{"compound": "monoclinic Ba₂Zr₃O₈", "space_group": "C2/m, monoclinic", "system": "neutral Ba vacancy (V_Ba), supercell size: 26 atoms", "method": "DFT-r2SCAN", "average displacement of first-nearest-neighbor atoms away from the defect site [angstrom]": 0.173, "displacement d_max of the most displaced host atom [angstrom]": 0.298}
{"compound": "rhombohedral Bi₂Se₂Te", "space_group": "R3m, rhombohedral", "system": "2D form, 1L nanosheet", "method": "PBEsol+D3(BJ)", "remark": "doubtful", "electron affinity χ [eV]": 4.60}